First-principles data

Crystal, Space group, System, Functional, Remark, Result
orthorhombic perovskite zinc metagermanate, -, "In dopant on a Ge site, on 1 of 8 sublattice sites", WC, "doubtful: the moment doesn't fit the electron count, so bands are partly filled on this k-mesh", M_tot per cell 0.843 μ_B; maximum local spin moment 0.071 μ_B
sodium bismuth hafnium oxide NaBiHf2O6, C2/m, "vanadium dopant on a Hf site, on 1 of 6 sublattice sites", r2SCAN+D3(BJ), "doubtful: differences from other cells or methods may come from unequal k-meshes, smearings or other settings", maximum local spin moment 0.768 μ_B
calcium copper oxide CaCuO2, P4/mmm, "Cd dopant on a Cu site, on 1 of 8 sublattice sites", MS-PBEl, -, electronic DOS in a window of about ±0.4 eV centered on the Fermi energy 0.154 states/eV per atom
Sn3Si3Ge8, Cm, -, MACE-MPA-0 (machine-learned potential), -, volume per atom 24.8 A^3/atom
trinickel aluminide (100), Pmmn, 6.1 Å thick, PBEsol, -, WF 5.06 eV
manganese(II) nitride (0001), R-3c, 6.8 Å thick, LDA, doubtful: the result may owe much to the strain of another method's geometry, WF 5.47 eV
K2Ag2GeSe4 (010), Fddd, 13.7 Å thick, PBEsol+D3(BJ), -, ionization potential 5.04 eV
Fe2Co3Al intermetallic, P2/m, -, PBEsol, -, electronic DOS in a window of about ±0.4 eV centered on the Fermi energy 0.686 states/eV per atom; spin polarization near the Fermi level -40.34 %; maximum local spin moment 2.704 μ_B